Computed values

Q: What does r2SCAN+rVV10 give for sulvanite-type copper tantalum selenide?
A: The shear modulus is 26 GPa and the Young's modulus is 64 GPa.

Q: What does r2SCAN meta-GGA give for BLaRh in No. 12?
A: The density is 7.88 g/cm³, the energy above competing phases is 530 meV/atom, the cohesive energy is 5.41 eV/atom and the states at Fermi level is 0.44 per eV per atom.

Q: What does r2SCAN+rVV10 give for Li$_{2}$Si$_{2}$O$_{5}$·10H$_{2}$O in No. 41?
A: The shear modulus is 31 GPa and the Young's modulus is 75 GPa.

Q: What does r2SCAN+rVV10 give for N$_{4}$SiSnZn$_{2}$ in No. 33?
A: The theoretical least direct gap is 1.76 eV.

Task: estimate the r2SCAN meta-GGA result for FeSiTa in No. 62.
Answer: formation energy -0.5 eV/atom

Q: What does r2SCAN meta-GGA give for Mn$_{2}$Ti in No. 166?
A: The bulk modulus is 70 GPa.

Task: estimate the r2SCAN meta-GGA result for O$_{5}$RuSr$_{2}$ in No. 15.
Answer: volume 13 Å³/atom

Task: estimate the r2SCAN+rVV10 result for LaInSe3 in P4mm.
Answer: magnetic moment 0.0 μB/atom